Computed values

Crystal & Space group & Theory & Result \\
\hline
α-germanium(II) telluride & - & PBE & computed smallest direct gap 0.737 eV \\
aluminum gallium sulfide (AlGaS$_3$) & R32, rhombohedral & PBEsol & Debye temperature derived from elastic moduli 444.4 K \\